Mg2Pd2Sn (P4/mbm); r²SCAN; mean Bader charge (Mg): 1.59 e; mean Bader charge (Pd): -1.51 e; mean Bader charge (Sn): -0.16 e
BaSrMgTe3 (Pnma, #62); r2SCAN+rVV10; mean Bader charge (Ba): 1.41 e; mean Bader charge (Sr): 1.51 e; mean Bader charge (Mg): 1.60 e; mean Bader charge (Te): -1.51 e
pyrochlore Er<sub>2</sub>Mn<sub>2</sub>O<sub>7</sub>; r2SCAN+U; mean Bader charge (Er): 2.22 e; mean Bader charge (Mn): 2.04 e; mean Bader charge (O): -1.22 e
CaU(PO<sub>4</sub>)<sub>2</sub> (No. 62); r2SCAN+U; mean Bader charge (Ca): 1.67 e; mean Bader charge (U): 2.80 e; mean Bader charge (P): 3.88 e; mean Bader charge (O): -1.53 e